Calculated properties

Formula, System, Functional, Remark, Interatomic distance between the reacting titanium and nitrogen atoms at the transition state [Å], Interatomic distance between the reacting nitrogen and hydrogen atoms at the transition state [Å], Interatomic distance between the reacting titanium and chlorine atoms at the transition state [Å], Interatomic distance between the reacting hydrogen and chlorine atoms at the transition state [Å]
a-Si3N4 with 4.3 NH2/nm² and 4.3 NH/nm², "reaction N-H* + TiCl4 → N-TiCl3* + HCl at a full inhibitor layer of acetylacetone (enol) (bound by Hacac + NH2* → C5H7O2* + NH3; 3.4 per nm²), less one molecule per cell,, surface cell area 1.16 nm²", r2SCAN+rVV10, one patch of a glass that a learned potential made; the slab has a lower form, 1.94, 1.95, 3.70, 1.30